DFT results

Formula; Space group; Case; Method; Remark; B0 [GPa]
rhombohedral Ga6PAs5; R3; -; GFN1-xTB (tight binding); -; 57
trigonal ScBi4Se7; P-3m1; -; GFN1-xTB (tight binding); -; 20
NbCu2; I4/mmm; -; DFT (PBEsol); -; 175
Bi3O4Cl; P4/mmm; on the lattice of Bi3O4Br; r2SCAN meta-GGA; -; 59
tetragonal Ti2PtNiCu2Al2; P-4m2; -; r2SCAN meta-GGA; -; 172
trigonal Zn3Hg3S4Te2; P3m1; -; MACE-MPA-0 (machine-learned potential); -; 40
tetragonal MgNi5Sn; P4/mmm; -; PET-OMat-S (machine-learned potential); -; 130
rhombohedral HgZnSSe; R3m; -; DFT (PBEsol); -; 62
hexagonal U2Fe3Al; P63/mmc; -; DFT (PBEsol); doubtful; 167
monoclinic Cu7Sn3; C2/m; -; MACE-MPA-0 (machine-learned potential); -; 99
delafossite AgAlO2; R-3m; -; SevenNet-0 (machine-learned potential); -; 148
tetragonal AgCo2SbTe4; I-42m; -; DFT (PBEsol); -; 62